DFT results

Within HISS, carbon in an interstitial position in m-hafnium oxide (net spin 1 μB at charge +3 and 0 μB at charge +2, in a metastable form at charge +3) (remark: one charge is never the lowest (negative U); such barriers missed their lab check, and real ones can be far lower) is found to have a classical capture barrier from the configuration-coordinate curves (electron capture at charge +3) of 1.69 eV and a Marcus capture barrier (electron capture at charge +3) of 2.02 eV.
Within HISS, a tungsten-on-gallium substitution in IGZO (InGaZnO4) (space group P2/m, No. 10) (with its cations ordered, net spin 0 μB at charge +3 and 1 μB at charge +2) (remark: from an extrapolated curve; such barriers missed their lab check, and real ones can be far lower) is found to have a classical capture barrier from the configuration-coordinate curves (electron capture at charge +3) of 0.01 eV.